First-principles data

Crystal	Symmetry	Case	Theory	Remark	Result
pristine Mo(110)	-	reaction [C4H9S]* + InMe3 → Me* + [C4H9S]InMe2 (InMe3 = trimethylindium) at a full inhibitor layer of butanethiol (bound by BuSH → C4H9S* + ½ H2; 5.9 per nm²), 1.54 nm² cell, gas at 10 Pa	transition-state theory on optB88-vdW//r2SCAN+rVV10	not checked against measurements; from a constrained structure, not a true saddle; other bonds change too; the top may be a constrained point on the way into the layer; with estimated vibrations	log10 of the reverse rate constant in s⁻¹ at 250 °C 3.2
Ru2Si	Pnma	freestanding 0.43-nm-diameter nanowire oriented along the [100] direction, 6 atoms per repeat, as Ru4Si2	r2SCAN meta-GGA	not checked against measurements; magnetic here, unlike the bulk, perhaps spuriously	per-atom excess energy E_exc vs. bulk (0 K) 2.030 eV/atom; excess energy per unit nominal surface area at 0 K 2.71 J/m²
ZnInGaO4	R3m	Ge on In's site, ordered model, charge +1, no free-carrier scattering, 1e20 defects/cm³, averaged over directions	HSE06 (partly with r2SCAN force constants) + T-matrix and Boltzmann transport	the same calculation in r2SCAN missed its lab check on dopants that give free carriers; the defect's scattering is probably a little low; the real, disordered material conducts heat much less well; probably a little high, from the phonon mesh	loss of lattice thermal conductivity (LTC) at 300 K 7.6 %; Δ(1/κ) at 300 K 3.2 m K/kW
BMe3 adsorbed on amorphous SiO2 with 4.1 OH per nm²	-	coverage 0.69 per nm², intact	HSE06-D3//r2SCAN+rVV10	the same calculation in r2SCAN+rVV10 missed its lab check; one small patch, and a learned potential made the glass; the surface is metastable, as it has a lower form	E_slab+ads − E_slab − E_ads,free -0.63 eV
CH3C(O)NCH on the (0001) surface of ruthenium	-	-	rev-vdW-DF2	-	length of the C–O bond in the adsorbed state 1.26 Å
a-HfO2 (6.7 OH/nm²)	-	reaction Hacac → acac* + H* (by O-H scission; Hacac = acetylacetone (enol)), 1.19 nm² cell	r2SCAN+rVV10	not checked against measurements; one patch of a glass that a learned potential made	adsorbed-product state energy with respect to the isolated reactants -1.30 eV
gaseous SnH2(CF3)⁻	-	singlet, anion of: dihydrido(trifluoromethyl)tin	ωB97X-D3(BJ)	-	distance between the central Sn atom and a coordinating H atom 1.781 Å; R_Sn–C 2.285 Å; C–Sn–H angle 91 °; hydrogen–tin–hydrogen angle 93 °
Si(111), with one H on each top Si atom	-	surface Si atom (bonded to H and 3 Si; 0.9 Å below the adsorbate-free surface's top heavy atom) beside reacted Cl2 (split into 2 × Cl (on Si)), coverage 0.87 per nm²	r2SCAN+rVV10	other products may be lower	internuclear distance of the silicon-hydrogen bond 1.50 Å; smallest bond length d(Si–Si) 2.31 Å; maximum bond distance r_max(Si–Si) 2.33 Å
Si3N4	-	N recoil, β-Si3N4 structure, on a threefold axis, bonded to 3 Si, 182-atom cell at 0 K, kicked about 3° off [0001], 87° from pointing at a bonded neighbour, on a line that passes 0.1 Å from the N atom 2.9 Å ahead	r2SCAN molecular dynamics	not checked against measurements	displacement threshold energy Ed for creating a stable defect of any kind 16.4 eV; Ed (Frenkel defect, not necessarily of the primary knock-on atom) 16.4 eV
N(CH3)3 on the (111) surface of copper	-	-	optB88-vdW//rev-vdW-DF2	the same calculation in rev-vdW-DF2 missed its lab check on binding energies	harmonic-oscillator adsorption free energy at 10 Pa, 200 °C 0.34 eV; harmonic-oscillator adsorption free energy at 10 Pa, 300 °C 0.58 eV; harmonic-oscillator adsorption free energy at 10 Pa, 400 °C 0.82 eV